Calculated properties

LaTa5N4 (Pca21)
functional: DFT-r2SCAN
magnetic moment: 0.00 μB per atom

Zn2ZrS4 (Pm)
functional: r2SCAN+rVV10
magnetic moment: 0.00 μB per atom

Ta3Nb2Fe7 (P-3m1)
functional: DFT-r2SCAN
formation energy: -0.04 eV per atom

Mn2TeO6 (Pbcn)
functional: DFT-r2SCAN
magnetic moment: 0.00 μB per atom

Zn2OTe (P1)
functional: r2SCAN+rVV10
remark: the magnetic order is undecided
magnetic moment: 0.03 μB per atom

rock-salt LiBr (Fm-3m)
functional: r2SCAN+rVV10
density: 3.58 g/cm³
energy above competing phases: -927 meV/atom
cohesive energy: 3.29 eV/atom
measured: density = 3464 kg/m³ (298 K), cohesive energy = 622.48 kJ/mol (standard enthalpy of atomisation at 298 K)

Li2In3Bi3 (R3m)
functional: DFT-r2SCAN
formation energy: -0.25 eV per atom

(112)-oriented TiO2 surface (P4_2/nmc)
functional: DFT-r2SCAN
surface energy: 0.92 J/m²
measured: TiO2 (rutile, P42/mnm): mean surface energy = 2.2 J/m² (surface enthalpy)

Pt2SnVSe6 (Pmn2_1)
functional: r2SCAN+rVV10
remark: the magnetic order is undecided
magnetic moment: 0.13 μB per atom

Fe2Al2Si3 (P1)
functional: DFT-r2SCAN
density: 4.12 g/cm³
energy above competing phases: 60 meV/atom
cohesive energy: 4.56 eV/atom

Mo3N4 (P-31m)
functional: DFT-r2SCAN
formation energy: -0.54 eV per atom

Y2TiS5 (P1), nonmagnetic calculation
functional: r2SCAN+rVV10
density: 4.06 g/cm³
cohesive energy: 5.61 eV/atom
states at Fermi level: 0.306 per eV per atom